Simulation summary

Q: What does r2SCAN meta-GGA give for Au3Ag (I4/mmm)?
A: The Im ε_inter at ħω = 0.5 eV is 48, the Im ε_inter at ħω = 0.75 eV is 26, the Im ε_inter at ħω = 1 eV is 8.7, the Im ε_inter at ħω = 1.25 eV is 4.3, the Im ε_inter at ħω = 1.5 eV is 2.4 and the Im ε_inter at ħω = 2 eV is 1.0.

Q: What does r2SCAN meta-GGA give for TaMo3 (Imma)?
A: The Im ε_inter at ħω = 0.5 eV is 69, the Im ε_inter at ħω = 0.75 eV is 51, the Im ε_inter at ħω = 1 eV is 38, the Im ε_inter at ħω = 1.25 eV is 39, the Im ε_inter at ħω = 1.5 eV is 36 and the Im ε_inter at ħω = 2 eV is 27.